When O-covered GaAs(110) at a coverage of 13.3 O atoms/nm², starting from the clean surface (1.35 nm² surface cell) is calculated with r²SCAN+rVV10 (remark: a rebuilt layer, which a real surface needn't reach; from a provisional projection), the mean ICOHP of the intact back bonds to As before the modification (surface Ga bonded to 1 O of the added atoms) is -4.89 eV and the mean ICOHP of the intact back bonds to As after the modification (surface Ga bonded to 1 O of the added atoms) is -5.00 eV.